Y3AlH4 (space group P4/mmm), (101) surface by r2SCAN => work function 3.3 eV
monoclinic Ti2ZnBaN4 (space group No. 7) by r2SCAN => density 5.34 g/cm³, energy above competing phases 4 meV/atom, cohesive energy 5.29 eV/atom